Calculated properties

According to DFT-r2SCAN, the cadmium telluride CdTe (No. 216) (stretched along [221], otherwise unconstrained) has a bond distance r_Cd–Te (bond with the largest elongation, ε_tensile = 0%) of 2.838 Å, a bond distance r_Cd–Te (bond with the largest elongation, ε_tensile = 1%) of 2.846 Å, a bond distance r_Cd–Te (bond with the largest elongation, ε_tensile = 2.5%) of 2.857 Å, a bond distance r_Cd–Te (bond with the largest elongation, ε_tensile = 5%) of 2.883 Å, a bond distance r_Cd–Te (bond with the largest elongation, ε_tensile = 7.5%) of 2.912 Å and a bond distance r_Cd–Te (bond with the largest elongation, ε_tensile = 10%) of 2.945 Å.